First-principles data

bare Ru(0001) surface, dicobalt hexacarbonyl tert-butylacetylene adsorbed on a full inhibitor layer of (dimethylamino)trimethylsilane (bound by SiMe3(NMe2) → SiC5H14N* + ½ H2; 1.9 per nm²), in-plane cell area 1.57 nm² | r2SCAN+rVV10 (remark: not checked against measurements; it binds more strongly between the inhibitors) | molecular adsorption energy (negative if bound): -0.67 eV
bare TiN(100), reaction [C2H5S]* + Ru(EtCp)2 → EtCp* + [C2H5S]Ru(EtCp) (Ru(EtCp)2 = bis(ethylcyclopentadienyl)ruthenium) at a full inhibitor layer of diethyl disulfide (bound by Et2S2 → 2 C2H5S*; 2.8 per nm²), 1.78 nm² cell | optB88-vdW//r2SCAN+rVV10 (remark: not checked against measurements; from a constrained structure, not a true saddle; its electronic state is in doubt) | activation barrier (from the adsorbed state): 5.28 eV
bare W(110) surface, reaction C4H9S* + H2 → BuSH + H* at a full inhibitor layer of butanethiol (bound by BuSH → C4H9S* + ½ H2; 6.1 per nm²), in-plane cell area 1.48 nm², pressure of the gas 10 Pa | transition-state theory on rev-vdW-DF2//r2SCAN+rVV10 (remark: r2SCAN+rVV10 missed its lab check on layers' densities and losses; a higher saddle may lie on the way; a lower path may exist; the loss may only thin the layer) | log10 of the net rate per site in s⁻¹, ignoring competing reactions (150 °C): -17.7 | log10 of the net rate per site in s⁻¹, ignoring competing reactions (250 °C): -12.2 | log10 of the net rate per site in s⁻¹, ignoring competing reactions (350 °C): -9.0 | log10 of the net rate per site in s⁻¹, ignoring competing reactions (450 °C): -6.7
hydroxylated monoclinic HfO2(-111) surface with 2.3 terminal and 2.3 bridging OH groups per nm², reaction O-H* + HfCp(NMe2)3 → O-Hf(NMe2)3* + CpH (HfCp(NMe2)3 = (cyclopentadienyl)tris(dimethylamido)hafnium), in-plane cell area 1.31 nm² | HSE06-D3(BJ)//r2SCAN+rVV10 (remark: not checked against measurements; the gaseous product is hardly bound there) | reaction energy (from the separated reactants to the adsorbed products): -1.72 eV
(101) face of α-cristobalite (SiO2) bearing 4.9 silicon–hydrogen bonds per square nanometer, reaction Si-H* + RuO4 → Si-(RuO4·H)*, in-plane cell area 1.63 nm², pressure of the gas 10 Pa | transition-state theory on HSE06-D3(BJ)//r2SCAN+rVV10 (remark: r2SCAN+rVV10 missed its lab check on sticking probabilities; a lower, reacted state exists) | log10 of the net rate per site in s⁻¹, ignoring competing reactions (150 °C): 0.1 | log10 of the net rate per site in s⁻¹, ignoring competing reactions (250 °C): 0.3 | log10 of the net rate per site in s⁻¹, ignoring competing reactions (350 °C): 0.4 | log10 of the net rate per site in s⁻¹, ignoring competing reactions (450 °C): 0.5
bare Cu(100) surface, tetrakis(dimethylamido)hafnium adsorbed on a full inhibitor layer of aniline (bound by aniline → C6H6N* + ½ H2; 3.9 per nm²), in-plane cell area 1.01 nm² | rev-vdW-DF2//r2SCAN+rVV10 (remark: not checked against measurements) | molecular adsorption energy (negative if bound): -0.68 eV